Simulation summary

PBEsol run on ZrO2, (001) surface slab, about 8 Å thick, with S for the outermost O finished: ionization energy = 6.7 eV
PBE run on Ta5VC6 in C2/m, (1 0 0) slab, 6.6 Å film finished: work function = 3.5 eV
PBE run on hcp Ag in P63/mmc, (0001) surface, 19.1 Å film finished: mean distance to the nearest neighbour = 2.921 Å, distance between the film's outermost nuclei = 16.67 Å, shortest distance between two atoms = 2.919 Å
r²SCAN+D3(BJ) run on HfTiSe2Te2 in Pm finished: formation energy = -1.2 eV/atom